Calculations on tetragonal Ag15Al8RhB8Se32 (P-4) with r²SCANh yield a V/N of 21.6 Å^3/atom. With r2SCAN, we obtain for rhombohedral CaAg2(CO3)2 (R-3) a magnetization M of 0.00 μB per atom. Calculations on monoclinic Mg3Cr2O9 (P2_1/m) with r2SCAN yield a calculated density of 2.76 g/cm^3 and an E_coh per atom of 5.04 eV/atom. With HSE06+D3, we obtain for tetragonal CsRbIn2Te4 (I-4) a magnetization M of 0.00 μB per atom. With r²SCAN+U, we obtain for FeAl7Mo8O24 (Pm) a calculated density of 4.81 g/cm^3 and a formation energy ΔE_cp relative to the most competing phases of 91 meV per atom. With r2SCAN, we obtain for tetragonal La2MgAl2O7 (P-42_1m) a heat of formation of -3.42 eV/atom. With HSE06, we obtain for cubic Ac4AsP3 (Pm-3m) a calculated E_g^dir of 0.50 eV. With PBEsol, we obtain for tetragonal Ta4W18SbP (P4mm) a shear modulus G of 131 GPa and a Young's modulus of 335 GPa. With r²SCAN+rVV10, we obtain for triclinic (H3O)2(NO2)(NO3)3 (P1) a magnetization M of 0.00 μB per atom. With r2SCAN, we obtain for the (211) surface of Th2Ni2Bi (P4/mbm) (no spin) a γ_surf of 1.06 J/m^2. Calculations on LuYAl2O6 (Pmn21) with r2SCAN yield an E_ST(h⁺) of 0.52 eV and a self-trapped hole level depth of 1.58 eV. With r2SCAN, we obtain for the (102) facet of monoclinic ZnGaAl2SiN5 (P2_1) a γ_surf of 2.03 J/m^2. Calculations on monoclinic IrOsSbTeSeS (P2_1) with r²SCAN+rVV10 yield a shear modulus G of 101 GPa and a Young's modulus of 250 GPa. With r2SCAN, we obtain for the (110) facet of tetragonal LiMg4RhF12 (I4_1md) a γ_surf of 0.96 J/m^2. Calculations on rhombohedral aluminium sulfide (Al2S3) (R-3c) with HSE06 yield a calculated E_g^dir of 3.70 eV. In experiments on Al2S3 (α, P61), the band gap is 4.1 eV (300 K). Calculations on monoclinic ScAl(BO3)2 (P2/c) with HSE06 yield a calculated E_g^dir of 6.55 eV.